{"compound": "the transition state for diffusion of N into the Si/Ti-terminated Ti5Si3(0001) surface", "system": "the most weakly bound atom of an adsorbed layer of 10.4 N atoms/nm² (5 per cell), with the others left on the surface, between its most stable site up to 2.15 Å deep and that 2.15 to 4.3 Å deep", "method": "rev-vdW-DF2", "height of N above the clean surface's top atoms [Å]": -2.68, "distance from N to the nearest Ti [Å]": 1.88, "distance from N to the nearest Si [Å]": 2.24, "distance from N to the nearest other N of the layer [Å]": 3.03, "Bader charge of N [e]": -1.60}
{"compound": "subsurface interstitial N under the Si-terminated C49-TiSi2(021) surface", "system": "axes a < c < b, 1.2 N atoms/nm², most stable site up to 2.37 Å deep", "method": "rev-vdW-DF2", "remark": "the real surface would probably be partly covered by its own adatoms", "height of N above the clean surface's top atoms [Å]": -2.63, "distance from N to the nearest Si [Å]": 1.79, "distance from N to the nearest Ti [Å]": 1.98, "Bader charge of N [e]": -2.13}